Simulation summary

Within EAM (force field), ZrTaCoNi3 (space group R3m) is found to have a volume of 13 Å³/atom.
TeP2O6Cl2 (space group P-3) was studied in HSE06+D3, where its volume equals 20 Å³/atom.
Within WC, SrSiBi2O8 (space group P-3) is found to have a volume of 14 Å³/atom.
Within DFT (r2SCAN), trigonal Sr2TeBr2 (space group P-3m1, no. 164) is found to have a volume of 37 Å³/atom.